crystal, space group, case, functional, volume [Å³ per atom]
MnAu2Ag6, P-1, uniaxial strain ∥ [100]: -1%, SevenNet-l3i5 (machine-learned potential), 17.8
Cs4InCuAs2, C2/m, -, GGA-PBEsol, 34.6
Sn3SeTe2, P-3m1, uniaxial strain ∥ [0001]: +0.5%, AM05, 30.2
YTi2N3, I4/mmm, ε_biax = +2% in the (001) plane, TM, 11.6